Computed values

amorphous Ga-Zn oxide (Ga:Zn = 5:1), Ga atom (with a share of the trapped electrons; neighbours O at 1.90, 1.91, 2.13 and 2.14 Å; nearest metal Ga at 2.38 Å; 4.44 Å from the defect) at interstitial H (charge -1; as a hydroxyl; nearest metals Ga at 2.3 Å, Ga at 2.4 Å, Ga at 2.6 Å, Ga at 2.7 Å and Zn at 3.1 Å) by HSE06 ΔSCF on r2SCAN geometries (remark: not checked against measurements; a learned potential made the glass; metals trap two of the electrons; without the cell's charged background, about 0.2 eV higher per unit of positive charge) -> Ga 2p chemical shift in binding energy, referenced to the average of all Ga sites in the defect-free film -0.42 eV
β-silicon nitride (P63/m), interstitial Rh (Rh_i), charge 0, spin 1/2, about C1 symmetry, nucleus: Rh with 4 N at 2.38 to 2.58 Å and 2 Si at 2.52 to 2.72 Å, part of the defect and with the most spin by r2SCAN on HSE06 geometries (remark: transition-metal guests' couplings missed their lab check; the orbital term is left out, and may be large) -> isotropic ¹⁰³Rh hyperfine coupling a 107 MHz, anisotropic ¹⁰³Rh hyperfine constant b (A∥ = a + 2b) -20.2 MHz
In-Zn-O in the amorphous phase (In:Zn at. ratio 1:5), O atom (bonded to 1 In and 3 Zn at 1.99 to 2.08 Å), defect-free, quenched sample 3 by r2SCAN with semicore states (remark: such values missed their lab check; a learned potential made the glass) -> nuclear quadrupole coupling constant C_Q of ¹⁷O -2.51 MHz
fluorinated monoclinic HfO2(-111), with 18.3 F per nm², then modified (O replaced by 2 F: 2.3 per nm²), recoil ejection of HfF2 from the surface, kick along the outward normal to the group HfF2 as a whole, which has 5 Hf-F bonds to the surface and whose Hf lies 1.52 Å below the highest atom, 1.31 nm² cell at 0 K by HSE06 on r2SCAN geometries (remark: not checked against measurements; may be of another electronic state than r2SCAN's) -> neutral HfF2 removal energy at frozen geometry 16.02 eV
V_Si defect in the near-interface region of SiO2-on-Si0.75Ge0.25(001) with Si0.75Ge0.25 pseudomorphically strained to Si, 2.2 Å into the Si0.75Ge0.25 from interface 1, at a site bonded to 1 Ge + 3 Si by HSE06 hybrid DFT (remark: one site in one model; the carrier is trapped on other atoms nearby; its rebonding leaves an atom further out short of a bond) -> total spin magnetization in charge state -1 1 Bohr magnetons, minimum Si-Ge distance across the vacancy (q = -1) 2.48 Å, largest atomic Hirshfeld spin population, on Si, charge state -1 0.25 Bohr magnetons
the reaction CH3OH* → CH2OH* + H* on Mo(321) precovered with 6.3 Br per nm², 1.11 nm² cell by optB88-vdW//rev-vdW-DF2 (remark: the same calculation in rev-vdW-DF2 missed its lab check on clean surfaces' barriers; the layer rearranges into a higher form than its reference, and a lower one may exist) -> intrinsic activation energy of the surface step, from the adsorbed reactant 1.14 eV, Ea of the reverse step, with the products adsorbed apart as the reference 0.96 eV, ΔΔE_TS (covered − clean, each vs. gas phase) 0.63 eV
non-crystalline In–Ga–Zn oxide with [In]:[Ga]:[Zn] = 1:1:4, O atom (bonded to 1 Ga and 2 Zn; to 1 In, 1 Ga and 2 Zn without the defect; 3.46 Å from the defect) at an O vacancy (charge +2; the missing O was bonded to 1 In, 1 Ga and 2 Zn; nearest metals Zn at 2.1 Å, Zn at 2.3 Å, Ga at 2.3 Å, In at 2.6 Å and Ga at 2.9 Å) by LAK on r2SCAN geometries (remark: such values missed their lab check; a learned potential made the glass) -> nuclear quadrupole coupling constant C_Q of ¹⁷O 2.00 MHz
Ge4SSe3 (P-1), substitutional Re impurity at the Ge site (ReGe), an ordered alloy, on the 2i site with 1 S + 2 Se neighbours at a mean 2.53 Å by r2SCAN+rVV10 with HSE06 band edges (remark: spin-orbit coupling matters here, and is left out; less sure for a partly filled d or f shell) -> (1+/0) donor level above the valence band 0.21 eV, (1+/0) donor level below the conduction band 1.24 eV, (0/1-) acceptor level above the valence band 0.53 eV, (0/1-) acceptor level below the conduction band 0.93 eV